r2SCAN+rVV10 gives the reaction SiH2Cl2(g) → SiH2Cl* + Cl* (dissociative adsorption; SiH2Cl goes to the Ga atom and Cl to the N atom) at two top atoms that face each other across a trough (bare Ga and bare N) on GaN(101̄0) clean surface (surface supercell of 1.32 nm²) a d(Si–Ga) at the TS (bond formed) of 2.72 angstrom, a d(Cl–N) at the TS (bond formed) of 1.95 angstrom, a d(Si–Cl) at the TS (bond cleaved) of 2.77 angstrom and a lower bound on the imaginary frequency of the transition state of 297 cm^-1.